Computed values

When Li on Al's site next to interstitial H in wurtzite AlN (space group P63mc) (charge 0, spin 1/2, about Cs symmetry, nucleus: N with 3 Al at 1.82 to 1.85 Å and 1 Li at 1.89 Å, 3.41 Å from the atom with the most spin, mean of 2 alike) is calculated with r²SCAN on HSE06 geometries (remark: in a test radical the isotropic part was over 25% off the all-electron value), the ¹⁴N Fermi contact hyperfine constant is 2.74 MHz and the nitrogen-14 anisotropic hyperfine parameter (A∥ − a)/2 is 2.25 MHz.

We ran DD-PBE0 on HSE06 geometries on a substitutional Au impurity at the Ga site in hexagonal gallium nitride (charge +1, spin 3/2, about C3v symmetry, nucleus: N with 3 Ga at 1.95 to 1.96 Å and 1 Au at 2.12 Å, 2.12 Å from the atom with the most spin, mean of 4 alike) and found that its ¹⁴N Fermi contact hyperfine constant is 7.75 MHz, its nitrogen-14 anisotropic hyperfine parameter (A∥ − a)/2 is 5.78 MHz, its ¹⁴N nuclear quadrupole coupling constant is 2.79 MHz and its spin-up minus spin-down electron count in the atom's Voronoi cell is 0.445 electrons.

We ran DD-PBE0 on HSE06 geometries on the complex formed by H at an interstitial site and a substitutional Mg impurity at the B site in zincblende boron nitride (charge +1, spin 1/2, about Cs symmetry, nucleus: N with 4 B at 1.55 to 1.57 Å, 2.36 Å from the atom with the most spin, mean of 2 alike) (remark: probably depends on the cell's size) and found that its ¹⁴N Fermi contact hyperfine constant is 3.43 MHz, its nitrogen-14 anisotropic hyperfine parameter (A∥ − a)/2 is 3.90 MHz, its ¹⁴N nuclear quadrupole coupling constant is 0.47 MHz and its spin-up minus spin-down electron count in the atom's Voronoi cell is 0.060 electrons.